Computed values

Task: estimate the PBEsol result for Pt3Co (P4/nmm) (with the lattice vectors of CoMn3) (remark: doubtful).
Answer: maximum local spin moment 0.855 μ_B
Measurements on unstrained Pt3Co (L1_2 ordered, Pm-3m) find an ordered moment of 1.64 μB (for Co, bulk, chemically ordered, polarized neutron scattering).